Simulation summary

With DD-PBE0 on HSE06 geometries, we obtain for the point defect Ni(Zr) in baddeleyite (ZrO₂) (charge +1, spin 1/2, about C1 symmetry, nucleus: Zr with 7 O at 2.04 to 2.42 Å, 2.42 Å from the atom with the most spin) (remark: hardly checked against measurements for such a metal; a lower, rearranged state exists; the isotropic part is numerically unsure by about 3 MHz; the isotropic part lacks core polarization) an isotropic ⁹¹Zr hyperfine coupling a of 6.08 MHz.
Calculations on La on Zr's site next to W on Hf's site in HfZrO4 (space group Pc) (polar orthorhombic phase, Hf and Zr in alternate (001) planes, charge 0, spin 1/2, about C1 symmetry, nucleus: Zr with 7 O at 2.03 to 2.26 Å, 3.48 Å from the atom with the most spin) with r2SCAN on HSE06 geometries (remark: hardly checked against measurements for such a metal; the isotropic part is numerically unsure by about 3 MHz; the isotropic part lacks core polarization; in a test radical the isotropic part was over 25% off the all-electron value) yield an isotropic ⁹¹Zr hyperfine coupling a of -8.44 MHz.
Calculations on La on Zr's site in ZrSiO4 (space group I41/amd) (charge 0, spin 1/2, about C1 symmetry, nucleus: Zr with 8 O at 2.05 to 2.31 Å, 2.11 Å from the atom with the most spin) with PBEsol on HSE06 geometries (remark: the defect's images may have set the spin's place; the isotropic part is numerically unsure by about 3 MHz; the isotropic part lacks core polarization) yield an isotropic ⁹¹Zr hyperfine coupling a of 7.80 MHz.
With r2SCAN on HSE06 geometries, we obtain for Zr(Al)–Hᵢ in w-AlN (charge -1, spin 1/2, about Cs symmetry, nucleus: Zr with 1 H at 1.85 Å and 5 N at 2.09 to 2.81 Å, part of the defect and with the most spin) (remark: hardly checked against measurements for such a metal; much of the isotropic part may be the PAW potential's error; the isotropic part is numerically unsure by about 3 MHz; the orbital term is left out, and may be large; the isotropic part lacks core polarization; in a test radical the isotropic part was over 25% off the all-electron value) an isotropic ⁹¹Zr hyperfine coupling a of 43.9 MHz.
Calculations on Zr on Hf's site next to interstitial Cu in monoclinic HfO2 (space group P21/c) (charge +2, spin 1/2, about C1 symmetry, nucleus: Zr with 7 O at 2.04 to 2.26 Å, part of the defect, 3.8 Å from the atom with the most spin) with PBEsol on HSE06 geometries (remark: hardly checked against measurements for such a metal; the isotropic part is numerically unsure by about 3 MHz; the isotropic part lacks core polarization) yield an isotropic ⁹¹Zr hyperfine coupling a of -0.95 MHz.